Computed values

Task: estimate the r²SCAN result for a neutral La vacancy in La2Cr2CSi2 [I4/mmm] (35-atom cell).
Answer: density of states N(E) averaged over approximately E$_{F}$ ± 0.4 eV 0.663 states/eV per atom

Q: What does MS0 give for tetragonal scheelite BiVO4 [I41/a]?
A: The theoretical maximum bandgap in the neighbourhood of the Fermi energy is 2.416 eV and the theoretical electronic gap between occupied and empty levels is 2.416 eV.

Task: estimate the optPBE-vdW result for NpCuPO [P4/nmm].
Answer: magnetization M 0.76 μ_B/atom

Q: What does r²SCAN+rVV10 give for substitutional Si on the Ga site (4-fold site) in Ba$_{2}$Au$_{4}$ZnGa$_{3}$ [C222] (1-in-9 replacement)?
A: The ΔE$_{sub}$ is 0.17 eV.

Task: estimate the HISS result for In4Ga2PAs5 [Pmm2].
Answer: theoretical maximum bandgap in the neighbourhood of the Fermi energy 1.113 eV and theoretical electronic gap between occupied and empty levels 1.113 eV

Q: What does HSE give for Ca substituting for Ba in BaSe2S [P-421m] (1 in 8)?
A: The theoretical maximum bandgap in the neighbourhood of the Fermi energy is 1.990 eV and the theoretical electronic gap between occupied and empty levels is 1.990 eV.

Q: What does GGA-PBEsol give for MoPt$_{5}$Cu$_{4}$(101) [P4/mmm] (film thickness 10.9 Å)?
A: The specific surface energy is 2.30 J m-2.

Q: What does HSE give for MgCdTe$_{2}$(110) [Pmc2$_{1}$] (film thickness 4.0 Å)?
A: The specific surface energy is 0.23 J m-2.

Task: estimate the HSEsol result for Sn$_{2}$GeSiO$_{8}$(010) [Imm2] (film thickness 9.7 Å) (remark: doubtful: it includes the strain energy of another functional's geometry).
Answer: specific surface energy 1.16 J m-2

Task: estimate the HISS result for Sr$_{2}$P(11$\bar{2}$0) [R$\bar{3}$m] (film thickness 11.1 Å).
Answer: density of states N(E) averaged over approximately E$_{F}$ ± 0.2 eV 0.248 states/eV per atom

Task: estimate the SG4 result for Pd$_{4}$In$_{3}$Al [R3].
Answer: density of states N(E) averaged over approximately E$_{F}$ ± 0.4 eV 0.307 states/eV per atom

Q: What does HSE06+D3 give for an atomically thin sheet of InAlS$_{3}$ [Cmc2$_{1}$] (2 ML)?
A: The theoretical E$_{g}$ is 3.29 eV.

Task: estimate the vdW-DF2 result for Hf$_{3}$Ti$_{3}$CuTe$_{2}$ [P$\bar{6}$2m] (remark: doubtful: it includes the strain energy of another functional's geometry).
Answer: enthalpy of formation -0.08 eV per atom

Task: estimate the GGA-PBEsol result for a neutral Ga vacancy (site 1 of 3) in Co6Ga5Ge [Cmmm] (36-atom cell).
Answer: density of states N(E) averaged over approximately E$_{F}$ ± 0.4 eV 0.633 states/eV per atom, net μ$_{spin}$ per cell 0.001 μ_B and highest spin magnetic moment among all atomic sites 0.000 μ_B

Q: What does GGA-PBEsol give for substitutional Fe on the Ir site in MgScIrNi [F$\bar{4}$3m] (1-in-8 replacement)?
A: The density of states N(E) averaged over approximately E$_{F}$ ± 0.4 eV is 0.522 states/eV per atom.

Q: What does PBEsol+DMFT give for V$_{2}$W [C2/m]?
A: The largest lasting magnetic moment of any d shell in the paramagnetic regime is 0.216 μ_B, the maximum equal-time d-shell moment is 1.870 μ_B and the effective mass enhancement is 1.233.

Task: estimate the r²SCAN+SOC result for substitutional Li on the Pt site in L11 PtCu (1-in-16 replacement).
Answer: density of states N(E) averaged over approximately E$_{F}$ ± 0.4 eV 0.470 states/eV per atom

Task: estimate the r²SCAN result for CaHf$_{3}$N [R$\bar{3}$m].
Answer: V/N 19.2 Å3/atom

Task: estimate the HSE result for a sheet of rhombohedral CrCl3 [R-3] (2 layers).
Answer: highest spin magnetic moment among all atomic sites 3.006 μ_B

Task: estimate the HISS result for Mg$_{2}$GeO$_{4}$(001) [Fddd] (film thickness 10.8 Å).
Answer: electron affinity (EA) 2.92 eV

Task: estimate the Stillinger-Weber (force field) result for Zn$_{3}$CdSSe$_{2}$Te [Ima2].
Answer: V/N 24.7 Å3/atom

Q: What does r²SCAN give for substitutional Al on the Ga site (site 3 of 3) in a sheet of InGa$_{3}$Se$_{4}$ (1-in-12 replacement)?
A: The a is 3.828 Å, the lattice parameter b is 6.647 Å, the thickness between the outermost atoms is 5.068 Å, the mean dopant–neighbour distance over the 4 closest atoms is 2.449 Å and the change in the in-plane area per atom is -0.083 %.

Task: estimate the GAM result for the (110) surface of V3Ir [Fm-3m] (10.5 Å film) (remark: doubtful: it includes the strain energy of another functional's geometry).
Answer: specific surface energy 3.18 J m-2

Task: estimate the BEEF-vdW result for substitutional P on the Sn site (next to 2 Si and 2 Sn) in Sn$_{3}$Ge$_{8}$Si [Pmm2] (1-in-12 replacement) (remark: doubtful: it includes the strain energy of another functional's geometry).
Answer: ΔE$_{sub}$ -0.05 eV